DFT results

Calculations on In2GaAlSe4 (I-4) with PBEsol yield an electron effective mass m* of 0.30 m_0.
With HSEsol, we obtain for LuOH (F-43m) an electron effective mass m* of 0.55 m_0.